Computed values

- SnZrTe (P4/nmm, no. 129): r²SCAN+rVV10 total magnetic moment per atom 0.00 μ_B/atom
- Mo2AcCsO8 (I4/m, no. 87): r2SCAN meta-GGA self-trapping energy of the electron polaron 0.84 eV, electron polaron level below the CBM 1.96 eV, Mo-centered electron polaron level depth 1.96 eV